Calculated properties

According to HSE06 on r2SCAN+rVV10 geometries, a slab model of the orthorhombic Pca21 Hf₀.₅Zr₀.₅O₂ (010) surface (free-standing, 6 cation layers) (Ps along c, interleaved Hf and Zr atomic layers, double-sided H₂O adsorption, 3 per side per 27 Å² cell) (remark: not checked against measurements; some molecules are loosely bound and turn easily; sensitive to the arrangement of H) has a magnitude of the vacuum-level offset between the two faces of 0.06 eV.